First-principles data

Task: estimate the DFT (PBEsol) result for In1 N2 Sc1 (P3m1, No. 156) (remark: doubtful).
Answer: direction-averaged optical dielectric constant 7.992 and direction-averaged n(0) 2.827

When Al0.75Ga0.25As (alloy, F-43m) is measured, the refractive index is 3.027 (film, at 1550 nm, m-line grating coupling).
Q: What does DFT (PBEsol) give for Al3 As4 Ga1 (P-43m, No. 215) (remark: doubtful)?
A: The direction-averaged optical dielectric constant is 10.54 and the direction-averaged n(0) is 3.246.

Task: estimate the DFT (PBEsol) result for scandium tantalate (Cmmm, No. 65) (+2% uniaxial deformation along [010]).
Answer: direction-averaged optical dielectric constant 5.307 and direction-averaged n(0) 2.304

Q: What does DFT (PBEsol) give for S1 Se2 Te1 Zn4 (Pmm2, No. 25) (remark: doubtful: the k-mesh, or the interpolation on it, may be too coarse)?
A: The direction-averaged optical dielectric constant is 7.714.

Q: What does DFT (PBEsol) give for Bi1 Cu1 O2 (P6<sub>3</sub>/mmc, No. 194) (remark: doubtful)?
A: The direction-averaged optical dielectric constant is 6.900 and the direction-averaged n(0) is 2.627.

Q: What does DFT (PBEsol) give for In2ScAlO6 (C2/m)?
A: The direction-averaged optical dielectric constant is 4.955 and the direction-averaged n(0) is 2.226.

Task: estimate the DFT (PBEsol) result for delafossite CuInO2 (R-3m) (remark: doubtful).
Answer: direction-averaged optical dielectric constant 5.521 and direction-averaged n(0) 2.350

Q: What does DFT (PBEsol) give for K2 P2 Rb2 Zn1 (R-3m, No. 166) (remark: doubtful)?
A: The direction-averaged optical dielectric constant is 4.817 and the direction-averaged n(0) is 2.195.

Q: What does DFT (PBEsol) give for Au2 P1 Rb1 Se4 (I222, No. 23) (remark: doubtful)?
A: The direction-averaged optical dielectric constant is 7.302 and the direction-averaged n(0) is 2.702.

Q: What does DFT (PBEsol) give for Fr2KScCl6 (Fm-3m)?
A: The direction-averaged optical dielectric constant is 2.918, the optical absorption threshold at 10 per micron is 4.370 eV, the optical reflectivity at a wavelength of 589 nm is 9.171 %, the RI at 589 nm is 1.869, the optical extinction coefficient at a wavelength of 589 nm is 0.000 and the RI at 193 nm is 1.723.

Q: What does DFT (PBEsol) give for NaAu3ZrTe4 (P-42m) (remark: doubtful)?
A: The direction-averaged optical dielectric constant is 12.74 and the direction-averaged n(0) is 3.569.

Q: What does DFT (PBEsol) give for C<sub>12</sub>H<sub>30</sub>I<sub>4</sub>N<sub>2</sub> (C2/m, No. 12) (under an applied pressure of 6 GPa)?
A: The direction-averaged optical dielectric constant is 4.464 and the direction-averaged n(0) is 2.113.

Task: estimate the DFT (PBEsol) result for Pb1 S3 Sn1 (Cmcm, No. 63) (remark: doubtful).
Answer: direction-averaged optical dielectric constant 12.53 and direction-averaged n(0) 3.539

Q: What does DFT (r2SCAN) give for C<sub>6</sub>H<sub>7</sub>BrO<sub>3</sub> (P1, No. 1)?
A: The direction-averaged optical dielectric constant is 2.519 and the direction-averaged n(0) is 1.587.

Q: What does DFT (PBEsol) give for NaBa2O6Cl (Fm-3m) (remark: doubtful)?
A: The direction-averaged optical dielectric constant is 4.004 and the direction-averaged n(0) is 2.001.

Q: What does AK13 give for B7NP6 (I-4m2) (remark: doubtful)?
A: The direction-averaged optical dielectric constant is 8.288 and the direction-averaged n(0) is 2.879.

Q: What does DFT (PBEsol) give for Ba2 O6 Sc1 Ta1 (P4/mmm, No. 123) (remark: doubtful)?
A: The direction-averaged optical dielectric constant is 5.168 and the direction-averaged n(0) is 2.273.

In experiments on unstrained ZnSiO3 (amorphous), the refractive index is 1.65 (at 589 nm).
Task: estimate the DFT (PBEsol) result for ZnSiO3 (Ibam) (-1% uniaxial strain along [001]).
Answer: direction-averaged optical dielectric constant 2.712 and direction-averaged n(0) 1.647

Task: estimate the DFT (PBEsol) result for Ca1 Cd2 P2 (P-3m1, No. 164) (biaxially strained by -1% in the (0001) plane) (remark: doubtful).
Answer: direction-averaged optical dielectric constant 11.99 and direction-averaged n(0) 3.463

Q: What does DFT (PBEsol) give for YInCO (P63mc) (remark: doubtful)?
A: The direction-averaged optical dielectric constant is 8.361 and the direction-averaged n(0) is 2.892.

Q: What does DFT (PBEsol) give for Hf1 O2 Se2 Zr1 (Pmm2, No. 25) (remark: doubtful)?
A: The direction-averaged optical dielectric constant is 10.27 and the direction-averaged n(0) is 3.204.

Q: What does DFT (PBEsol) give for Ga1 Na1 O4 Pb2 (I-42m, No. 121) (remark: doubtful)?
A: The direction-averaged optical dielectric constant is 5.630 and the direction-averaged n(0) is 2.373.

Task: estimate the DFT (PBEsol) result for Cu1 F6 Rb1 (R-3, No. 148) (remark: doubtful).
Answer: direction-averaged optical dielectric constant 3.392 and direction-averaged n(0) 1.842

Task: estimate the DFT (r2SCAN) result for Mg2CdZnO4 (P3m1) (+2.4% biaxial strain in the (0001) plane) (remark: doubtful).
Answer: direction-averaged optical dielectric constant 3.781 and direction-averaged n(0) 1.945